compound  case  theory  remark  partial charge of the reacting W atom at the transition state from Bader analysis [e]  partial charge of the reacting C atom at the transition state from Bader analysis [e]  partial charge of the reacting H atom at the transition state from Bader analysis [e]
clean (110) facet of W  reaction HfCp(NMe2)3 → C11H22HfN3* + H* (by C-H scission; HfCp(NMe2)3 = (cyclopentadienyl)tris(dimethylamido)hafnium) at a full inhibitor layer of trimethoxy(propyl)silane (bound by Si(nPr)(OMe)3 → SiC5H13O2* + CH2O* + ½ H2; 2.0 per nm²), 1.48 nm² supercell  r2SCAN+rVV10  the inhibitors move aside, over an unknown barrier  0.24  0.29  -0.29